Compound; Symmetry; System; Method; Remark; Electronic density of states near the Fermi level (within about 0.4 eV) [states/eV per atom]
Zr4In2AlGa; P4/mmm; -; r²SCAN-L; -; 0.606
Nb3Co; Pm-3n; -; HSE06; -; 0.580
Sc7As2Te2; Imm2; point defect V_{Te}^× (8-fold site), supercell size: 33 atoms; HSE06; doubtful: the average over energy may be far from the value at the Fermi level itself, and can even change the other way; 0.554
La3Pt4Ga4; C2/m; point defect Au_{Pt} (6-fold site), on 1 of 12 sublattice sites; TM; -; 0.508